First-principles data

compound & case & theory & remark & PL band width W(0 K) for electron capture by the +2 state [eV] \\
\hline
baddeleyite-type HfO$_{2}$ & Ir$_\text{i}$ defect, net spin 1 μB at charge +2 and 0 μB at charge +1 & HISS & such values missed their lab check & 0.52 \\